Calculated properties

rev-vdW-DF2 gives decomposition of surface-bound Ti(CH2) to Ti* and CH2* on Al-terminated Al3Ti (110) (remark: the program warned about an electronic state) a d(Ti–C) at the transition state for the bond being cleaved of 4.17 Å, a magnitude of the imaginary vibrational wavenumber at the saddle point, slab kept rigid of 41 cm⁻¹, a Q_ads^TS (Bader, net) of -0.93 e and a ZPE correction to Ea,fwd of -0.02 eV.